Computed values

magnesium zinc arsenide Mg2ZnAs2 (Cmc21, #36) | DFT-PBE | theoretical density 4.32 g cm⁻³ | signed distance to the hull of all other phases (positive above) 38 meV/atom | crystal binding energy relative to isolated atoms 2.45 eV atom⁻¹
LaKGeS4 (P21, #4) | DFT-r2SCAN | theoretical density 3.31 g cm⁻³ | signed distance to the hull of all other phases (positive above) -34 meV/atom | crystal binding energy relative to isolated atoms 4.43 eV atom⁻¹
Li2Fe2(SO4)2F3 (P1) | r2SCAN+U | theoretical density 3.08 g cm⁻³
yttrium cobalt germanide YCoGe (Pnma, #62) | DFT-r2SCAN | theoretical density 6.83 g cm⁻³ | signed distance to the hull of all other phases (positive above) 22 meV/atom | crystal binding energy relative to isolated atoms 4.87 eV atom⁻¹ | electronic density of states at the Fermi level N(EF) 0.46 per eV per atom